ordered Hf0.5Zr0.5O2 (space group Pc, #7), V_{O}, polar orthorhombic phase, Hf and Zr in alternate (001) planes, charge +1, spin 1/2, on the O site with 1 Hf and 2 Zr at a mean 2.11 Å, about C1 symmetry, nucleus: Zr with 6 O at 2.10 to 2.22 Å, with the most spin / HSE06 (remark: the isotropic part is numerically unsure by about 3 MHz; the isotropic part lacks core polarization) / isotropic ⁹¹Zr hyperfine coupling a -122 MHz